Simulation summary

According to r²SCAN, TaS3(401) in C2/m, #12 (remark: perhaps lowered by a distortion) has a surface energy per unit area of 0.12 J m-2.